Task: estimate the PBEsol result for CrAl5 [P6322].
Answer: C33 264.8 GPa, C44 99.29 GPa, Poisson's ratio (Hill) 0.194, aggregate compressional wave velocity VP 8.166 km/s, polycrystalline shear wave velocity 5.030 km/s and θD from elastic constants 678.7 K

Task: estimate the r2SCAN result for RuCoAl [Cmcm].
Answer: lowest Γ-point phonon frequency excluding acoustic modes (imaginary reported as negative) 43.44 cm-1

Q: What does r2SCAN give for AuNiRuV [Pmmm] (remark: doubtful)?
A: The mean density of states in a window of roughly ±0.2 eV centred on EF is 0.820 states/eV per atom, the average electron speed at the Fermi level is 2.727 10⁵ m/s, the spin polarization near the Fermi level is 79.30 % and the highest spin moment of any atom is 1.349 μ_B.

Q: What does r2SCAN give for TiCu2Al [Fm-3m]?
A: The heat of formation is -0.34 eV atom⁻¹.